Computed values

[PET-MAD-S 1.6 (machine-learned potential)] ScAlN2 in Pm, Ga substituting for Al (site 3 of 4), 1 in 8: substitution energy = 1.92 eV
[HSE] L12 titanium trialuminide, molybdenum at the aluminum position, 1/24 substitution: substitution energy = -0.29 eV
[GAM] Rb3NaW2O8 (rubidium sodium tungsten oxide) in P-3m1, #164, arsenic at the oxygen position (2-fold site), 1/16 substitution (remark: doubtful: it includes the strain energy of another functional's geometry): substitution energy = 5.00 eV
[GGA-PBEsol] BaPdRhGe2 (barium palladium rhodium germanide) in I-4m2, #119, indium at the palladium position, 1/5 substitution: substitution energy = 1.55 eV
[HSE] La9Ru4In5 in I4/mmm, Zn substituting for In (8-fold site), 1 in 10: substitution energy = 0.90 eV
[BEEF-vdW] MnTiF6 (manganese fluorotitanate) in Fm-3m, #225, oxygen at the fluorine position, 1/24 substitution (remark: doubtful: it includes the strain energy of another functional's geometry): substitution energy = 1.96 eV
[HSE] Hf3Co2Zn3 in P31m, Fe substituting for Co, 1 in 6: substitution energy = 1.14 eV
[OFR2] Hf3Ta2NbC6 (hafnium tantalum niobium carbide) in P3m1, #156, zirconium at the hafnium position (site 2 of 3), 1/9 substitution (remark: doubtful: it includes the strain energy of another functional's geometry): substitution energy = 0.22 eV
[revTPSS] Sn2Pb5Se2Te5 in Cm, #8, gallium at the tin position (next to 3 Se and 3 Te), 1/6 substitution (remark: doubtful: it includes the strain energy of another functional's geometry): substitution energy = 0.77 eV
[SOGGA] Hf5Si3 (hafnium silicide) in P63/mcm, #193, aluminum at the hafnium position (8-fold site), 1/20 substitution (remark: doubtful: it includes the strain energy of another functional's geometry): substitution energy = 1.17 eV
[PET-OMat-S (machine-learned potential)] CoAuCuSn3 in P-3m1, Fe substituting for Cu, 1 in 6: substitution energy = 0.26 eV
[SevenNet-l3i5 (machine-learned potential)] Ba-Ti-Bi compound BaTiBi3 in P63/mmc, #194, rubidium at the barium position, 1/6 substitution: substitution energy = 1.31 eV
[MS-B86bl] Y5HfP6 (yttrium hafnium phosphide) in C2/m, #12, arsenic at the phosphorus position (site 1 of 2), 1/18 substitution (remark: doubtful: it includes the strain energy of another functional's geometry): substitution energy = 0.27 eV
[r2SCAN+D3(BJ)] Bi3InSe6 (bismuth indium selenide) in Cm, #8, germanium at the bismuth position (site 1 of 3), 1/9 substitution: substitution energy = 0.93 eV
[PET-OMat-S (machine-learned potential)] Mg3Ga2SnO8 (magnesium gallium tin oxide) in Cm, #8, aluminum at the magnesium position (site 1 of 3), 1/6 substitution: substitution energy = -0.50 eV
[HSE] Ga2CuAsSe2 in I-4m2, #119, bromine at the selenium position, 1/10 substitution (remark: doubtful: it includes the strain energy of another functional's geometry): substitution energy = 1.31 eV